With GGA-PBEsol, we obtain for CdMgGe2P4 (space group I-4, #82) a formation enthalpy of -0.2 eV per atom. Calculations on the (11-20) Cd2MgTe3 surface (space group P3m1, #156) (film thickness 7.0 Å) with HSE06@PBE yield a conduction band minimum below the vacuum level of 3.5 eV. Calculations on W_In (site 3 of 3) in GaIn3O6 (space group R3, #146) (1 of 12 replaced) with AM05 (remark: doubtful: the moment doesn't fit the electron count, so bands are partly filled on this k-mesh) yield a net magnetic moment of the simulation cell (spin only) of 1.296 μB and a maximum site-projected spin moment of 0.770 μB. Calculations on zinc-blende TaC with PET-MAD-S 1.6 (machine-learned potential) yield a compression modulus of 225 GPa. Measurements on TaC (Fm-3m) find a bulk modulus of 330 GPa (298 K, isothermal). With PET-MAD-S 1.6 (machine-learned potential), we obtain for the (100) PtZrGe2 surface (space group Pmn2_1, #31) (film thickness 8.2 Å) a surface formation energy of 1.4 J/m^2. Calculations on Ir4Ni3PdGe3Si5 (space group Pm) with GGA-PBE yield a D(E) averaged from about 0.4 eV below to about 0.4 eV above EF of 0.315 states/eV per atom. Calculations on Va_Te× in Ga2S2Te (space group I4_1md, #109) (periodic cell with 40 atoms) with HSE06@PBE yield a calculated largest Eg near the Fermi energy of 1.806 eV and a calculated E_gap (HOMO-LUMO) of 1.806 eV. With r²SCAN, we obtain for Mg_Ge× in Mg2GeSiO6 (space group R3, #146) (periodic cell with 40 atoms) a calculated largest Eg near the Fermi energy of 4.933 eV and a calculated E_gap (HOMO-LUMO) of 0.000 eV. With r²SCAN, we obtain for the (11-20) Hg2SSe surface (space group P3m1, #156) (film thickness 8.5 Å) an IP of 5.7 eV. Calculations on FePTe3 (space group C2/m, #12) with r²SCAN (remark: doubtful: it includes the strain energy of another functional's geometry) yield a formation enthalpy of 0.1 eV per atom. Calculations on Br_Te (site 4 of 5) in ZnCd5SeTe5 (space group P3m1, #156) (1 of 15 replaced) with r²SCAN yield a substitution energy E_sub of 0.6 eV. With PBEsol+U, we obtain for the (110) surface of MgZnO2 (space group P4/mmm) (4.3 Å film) a conduction band minimum below the vacuum level of 3.4 eV.